Calculated properties

Q: What does PBEsol give for AgNa4Cl5 (Immm) (-1.5% biaxial strain in the (001) plane)?
A: The E(ε) − E(0) is 1.896 meV atom⁻¹ and the average of the two in-plane principal stresses (tension taken as positive) is -0.802 GPa.

Q: What does MACE-MPA-0 (machine-learned potential) give for tetragonal AlTiNbO6 (P42nm) (+3% strain applied along the [110] axis)?
A: The E(ε) − E(0) is 9.791 meV atom⁻¹ and the uniaxial stress (+ tensile, − compressive) is 9.530 GPa.

Task: estimate the SevenNet-l3i5 (machine-learned potential) result for a 2D slab of Ge2SSe (biaxially strained in plane by -2%).
Answer: E(ε) − E(0) 4.388 meV atom⁻¹ and mean in-plane 2D stress (positive = tensile) -0.911 N/m

Q: What does LDA give for CdHgSeTe (R3m) (+0.5% uniaxial strain along [0001])?
A: The E(ε) − E(0) is 0.140 meV atom⁻¹ and the uniaxial stress (+ tensile, − compressive) is 0.293 GPa.

Task: estimate the MACE-MPA-0 (machine-learned potential) result for tetragonal BaSr2Sn3O9 (P4/mmm) (+1.5% equibiaxial strain in (001)).
Answer: E(ε) − E(0) 5.618 meV atom⁻¹ and average of the two in-plane principal stresses (tension taken as positive) 4.103 GPa

Q: What does PET-MAD-S 1.6+D3(BJ) (machine-learned potential) give for trigonal InBNP (P3m1) (ε_biax = -2.4% in the (0001) plane, all other strains zero)?
A: The E(ε) − E(0) is 16.78 meV atom⁻¹ and the average of the two in-plane principal stresses (tension taken as positive) is -8.687 GPa.

Task: estimate the PET-MAD-S 1.6 (machine-learned potential) result for tetragonal TiAl (P4/nmm) (ε = +3% along [110], all other strain components zero) (remark: doubtful: it relaxed to a cell whose proportions differ from the given one's by over 8%).
Answer: E(ε) − E(0) 6.355 meV atom⁻¹ and uniaxial stress (+ tensile, − compressive) 3.935 GPa

Task: estimate the PBEsol+D3(BJ) result for NaCl-type NaBr (+2% strain applied along the [001] axis).
Answer: E(ε) − E(0) 1.556 meV atom⁻¹ and uniaxial stress (+ tensile, − compressive) 0.988 GPa

Task: estimate the PET-MAD-S 1.6 (machine-learned potential) result for monoclinic Pb3Zn2SeTe4 (C2/m) (+1.6% strain applied along the [100] axis).
Answer: E(ε) − E(0) 0.386 meV atom⁻¹ and uniaxial stress (+ tensile, − compressive) 0.233 GPa

Q: What does PBEsol give for CdHgAsBr (R3m) (-3.6% uniaxial strain along [0001], other dimensions held)?
A: The E(ε) − E(0) is 6.515 meV atom⁻¹ and the uniaxial stress (+ tensile, − compressive) is -1.866 GPa.

Q: What does GFN1-xTB (tight binding) give for rhombohedral CoNi3Si8 (R-3m) (-0.5% equibiaxial strain in (0001))?
A: The E(ε) − E(0) is 0.344 meV atom⁻¹ and the average of the two in-plane principal stresses (tension taken as positive) is -0.736 GPa.

Task: estimate the GFN1-xTB (tight binding) result for rhombohedral In2Ga3N5 (R3m) (ε_biax = -3.6% in the (0001) plane, all other strains zero).
Answer: E(ε) − E(0) 26.40 meV atom⁻¹ and average of the two in-plane principal stresses (tension taken as positive) -8.874 GPa